* the aqueous equilibrium [Cu(H2O)4]⁺ + C6H4N3⁻ ⇌ [Cu(C6H4N3)(H2O)] + 3 H2O, ligand, in any protonation state: benzotriazole: LC-ωPBE-D3(BJ)/SMD//B3LYP-D4 with no outer waters (remark: the same calculation in ωB97M-V/SMD missed its lab check; the method's mean absolute error on like measurements is 8.8 log units) log10 of the stability constant at 25 °C 14.4
* F⁻ coordination to aqueous [ScF3(H2O)3] forming [ScF4(H2O)2]⁻ with loss of H2O: ωB97M-V/SMD//B3LYP-D4 with 12 explicit outer waters plus a DLPNO-CCSD(T) correction found without them (remark: the same calculation in ωB97M-V/SMD missed its lab check; the method's mean absolute error on like measurements is 2.3 log units) log10 of the stability constant at 25 °C 6.2
* aqueous equilibrium [Ce(H2O)8]³⁺ + C3H2O4²⁻ ⇌ [Ce(C3H2O4)(H2O)8]⁺, ligand, in any protonation state: malonate: ωB97M-V/SMD//B3LYP-D4 with no outer waters (remark: this method missed its lab check; the method's mean absolute error on like measurements is 8.1 log units) log10 of the stability constant at 25 °C 11.1, standard Gibbs energy of reaction (ΔrG°) at 25 °C -63.3 kJ mol⁻¹
* aqueous complexation reaction [Fe(H2O)6]³⁺ + C6H5O⁻ = [Fe(C6H5O)(H2O)5]²⁺ + H2O, ligand, in any protonation state: phenolate: r2SCAN-D4/SMD//B3LYP-D4 with 12 explicit outer waters (remark: the same calculation in ωB97M-V/SMD missed its lab check; the method's mean absolute error on like measurements is 1.9 log units; a ligand is largely a radical, so the oxidation state is only formal) log10 of the stability constant at 25 °C 6.6
* ligand substitution [Cu(NH3)4(H2O)2]²⁺ + NH3 ⇄ [Cu(NH3)5]²⁺ + 2 H2O in aqueous medium: LC-ωPBE-D3(BJ)/SMD//B3LYP-D4 with no outer waters (remark: the same calculation in ωB97M-V/SMD missed its lab check; the method's mean absolute error on like measurements is 8.8 log units) log10 of the stability constant at 25 °C 3.9
* formation of [Sr(C2H3O2)(H2O)8]⁺ from [Sr(H2O)9]²⁺ and C2H3O2⁻ with release of H2O in aqueous solution, ligand, in any protonation state: acetate: LC-ωPBE-D3(BJ)/SMD//B3LYP-D4 with no outer waters (remark: the same calculation in ωB97M-V/SMD missed its lab check; the method's mean absolute error on like measurements is 8.8 log units) log10 of the stability constant at 25 °C 2.1
* NH3 binding to [Ru(NH3)(H2O)5]³⁺ in water (giving [Ru(NH3)2(H2O)4]³⁺ + H2O): ωB97M-V/SMD//B3LYP-D4 with 12 explicit outer waters (remark: this method missed its lab check; the method's mean absolute error on like measurements is 1.8 log units) log10 of the stability constant at 25 °C 7.6, standard Gibbs energy of reaction (ΔrG°) at 25 °C -43.7 kJ mol⁻¹
* reaction [SnF3(H2O)3]⁺ + F⁻ ⇌ [SnF4(H2O)2] + H2O in aqueous solution: ωB97M-V/SMD//B3LYP-D4 with no outer waters (remark: this method missed its lab check; the method's mean absolute error on like measurements is 8.1 log units) log10 of the stability constant at 25 °C 24.4, standard Gibbs energy of reaction (ΔrG°) at 25 °C -139.5 kJ mol⁻¹
* displacement of 3 H2O from aqueous [Ga(H2O)6]³⁺ by one C3H5NO2S²⁻ ion to form [Ga(C3H5NO2S)(H2O)3]⁺, ligand, in any protonation state: L-cysteinate: ωB97M-V/SMD//B3LYP-D4 with 12 explicit outer waters plus a DLPNO-CCSD(T) correction found without them (remark: the same calculation in ωB97M-V/SMD missed its lab check; the method's mean absolute error on like measurements is 2.3 log units) log10 of the stability constant at 25 °C 19.4
* aqueous equilibrium [Cu(SO4)(H2O)5] + SO4²⁻ ⇌ [Cu(SO4)2(H2O)4]²⁻ + H2O, ligand, in any protonation state: sulfate: ωB97M-V/C-PCM//B3LYP-D4 with no outer waters (remark: the same calculation in ωB97M-V/SMD missed its lab check) log10 of the stability constant at 25 °C 13.0
* the aqueous equilibrium [HfCl5(H2O)]⁻ + Cl⁻ ⇌ [HfCl6]²⁻ + H2O: r2SCAN-D4/SMD//B3LYP-D4 with 12 explicit outer waters (remark: the same calculation in ωB97M-V/SMD missed its lab check; the method's mean absolute error on like measurements is 1.9 log units) log10 of the stability constant at 25 °C -8.2
* the aqueous equilibrium [Co(H2O)6]³⁺ + C3H2O4²⁻ ⇌ [Co(C3H2O4)(H2O)4]⁺ + 2 H2O, ligand, in any protonation state: malonate: r2SCAN-D4/SMD//B3LYP-D4 with no outer waters (remark: the same calculation in ωB97M-V/SMD missed its lab check; the method's mean absolute error on like measurements is 8.8 log units) log10 of the stability constant at 25 °C 33.2